Simulation summary

gaseous AlH2, name: aluminium dihydride
functional: ωB97X-D3(BJ)
Hirshfeld charge on the Al atom: 0.32 e
Hirshfeld charge on each H atom: -0.16 e
Hirshfeld spin population on the Al atom: 0.84
Hirshfeld spin population on each H atom: 0.08

surface reaction Mo(NH3)(CO)3(ads) → Mo(CO)3(ads) + NH3(ads) on Mo/N-terminated β-Mo2N(001)
functional: harmonic transition-state theory on optB88-vdW//rev-vdW-DF2
remark: the same calculation in rev-vdW-DF2 missed its lab check on barriers; the program warned about an electronic state
log10 of the backward rate constant in s⁻¹ (300 °C, per site at unit coverages): 8.3

selenium adatom on a single layer of GaSe in vacuum, with no substrate
functional: rev-vdW-DF2
remark: the same atoms are lower as another defect; not checked against measurements
formation energy when neutral (from solid Se): 1.51 eV
formation energy when neutral (Ga-rich): 2.57 eV
formation energy when neutral (Se-rich): 1.51 eV

gaseous Ga(OAc)3
functional: PBE0-D3(BJ)
Ga-O distance (centre to ligand): 2.004 Å
intrinsic atomic orbital charge on the central Ga: 1.26 e
Bader charge on the central Ga: 2.00 e

an isolated pair of neutral C and S atoms, lowest electronic state found
functional: scalar-relativistic r²SCAN
remark: the basis may hold a barely bound electron too tightly
highest occupied orbital energy (0.15 Å apart): -0.92 eV

fluorite CoSi2(111)/CoSi2(111) interface (Si termination on both sides) with 8.2 × 10¹⁴ O atoms/cm², lower layer first, close-packed directions parallel, aligned electrodes
functional: PBEsol
remark: the same calculation in r2SCAN missed its lab check; an idealized interface; the parted faces rebuild; a lower structure may exist
work of separation (at the weakest cut): 1.88 J/m²

MgRh6As4 (space group P-6m2), r2SCAN structure
functional: r2SCAN
mean Fermi velocity: 3.49 ×10⁵ m/s

germanium (Ge), substitutional carbon dopant, lowest-energy configuration for each charge state
functional: r2SCAN
relaxation volume (charge 0): -27.0 Å³
slope of the formation energy with tensile biaxial strain in the (001) plane (charge 0): 157 meV/%
slope of the formation energy with tensile strain under uniaxial stress along [110] (charge 0): 77 meV/%